TiO2-II in Pbcn; GGA-PBE (remark: doubtful); formation energy: -3.0 eV per atom; vs lab value: TiO2 (rutile, P42/mnm): formation enthalpy = -944.6 kJ/mol (298.15 K)
SrLa2Cu2O6 in I4/mmm; GGA-PBEsol; formation energy: -2.4 eV per atom
C1 Ge1 Pb1 Sn1 in #156; SCAN (remark: doubtful: it includes the strain energy of another functional's geometry); formation energy: 0.9 eV per atom
ordered WSe<sub>1.5</sub>Te<sub>0.5</sub> in #156; r2SCAN+rVV10 (remark: doubtful: it includes the strain energy of another functional's geometry); formation energy: -0.4 eV per atom
La1 Nb2 O8 Y1 in #5; LDA (remark: doubtful: it includes the strain energy of another functional's geometry); formation energy: -3.5 eV per atom
Pt6GeSi2 in P-6; LDA (remark: doubtful: it includes the strain energy of another functional's geometry); formation energy: -0.6 eV per atom
B1 N2 Sc1 in #39; LDA (remark: doubtful: it includes the strain energy of another functional's geometry); formation energy: -1.7 eV per atom
Al2 Mg1 O6 Si1 in #187; PBE+D2 (remark: doubtful: it includes the strain energy of another functional's geometry); formation energy: -2.5 eV per atom
Fe2 La1 O6 Y1 in #123; GGA-PBE; formation energy: -2.3 eV per atom
Sb2 Se3 Y4 in #215; LDA; formation energy: -1.0 eV per atom
Br1 N1 Ta4 in #99; GGA-PBE; formation energy: -0.3 eV per atom
ScBSb2 in P3m1; LDA; formation energy: 0.2 eV per atom
Nb1 S5 Ta1 in #107; GGA-PBE; formation energy: -0.5 eV per atom
ScInGa2O6 in P-3m1; SevenNet-l3i5+D3(BJ) (machine-learned potential); formation energy: -2.3 eV per atom
La3Co2 in R-3; GGA-PBEsol; formation energy: -0.1 eV per atom
WMo3 in P2/m; PET-OMat-S (machine-learned potential); formation energy: 0.0 eV per atom
caesium hexafluorohafnate (Cs<sub>2</sub>HfF<sub>6</sub>) in #164; revTPSS (remark: doubtful: it includes the strain energy of another functional's geometry); formation energy: -3.4 eV per atom
ordered HfGe<sub>0.5</sub>Si<sub>0.5</sub>O<sub>4</sub> in #119; GGA-PBE; formation energy: -2.9 eV per atom
BaCu2S2 in I4/mmm; AM05; formation energy: -0.9 eV per atom
Ga4 Mn1 in #229; SevenNet-0 (machine-learned potential); formation energy: -0.2 eV per atom
K1 S1 Se1 Ti1 in #25; GGA-PBE; formation energy: -1.2 eV per atom
La3 Pt3 Sb4 in #220; PET-MAD-S 1.6 (machine-learned potential); formation energy: -1.2 eV per atom
S3 Se1 Ta1 W1 in #156; LDA+SOC (remark: doubtful: it includes the strain energy of another functional's geometry); formation energy: -1.0 eV per atom
Mn3 Mo3 Pt2 in #187; r²SCAN (remark: doubtful: it includes the strain energy of another functional's geometry); formation energy: 0.1 eV per atom
Fe1 Ni1 in #99; r²SCAN (remark: doubtful: it includes the strain energy of another functional's geometry); formation energy: -0.1 eV per atom
Nb2 Se8 Sn1 W1 in #44; PBE+D3(BJ); formation energy: -0.5 eV per atom
InLiO in P4222; GGA-PBE; formation energy: -1.0 eV per atom
Li3 O16 V6 in #6; PBE+U; formation energy: -2.4 eV per atom
ordered PbSe<sub>0.125</sub>Te<sub>0.875</sub> in #12; r²SCAN (remark: doubtful: it includes the strain energy of another functional's geometry); formation energy: -0.5 eV per atom
B4 Cu1 Fe2 Pt1 in #6; GGA-PBEsol; formation energy: -0.1 eV per atom
AgCuVO4 in Pnma; PBE+U; formation energy: -1.5 eV per atom
ordered In<sub>0.5</sub>Ga<sub>0.5</sub>As<sub>0.5</sub>Sb<sub>0.5</sub> in #156; GGA-PBE; formation energy: -0.2 eV per atom